Computed values

* Al5 As1 P4 [I-4]: HSE06 hybrid DFT calculated smallest direct gap 2.690 eV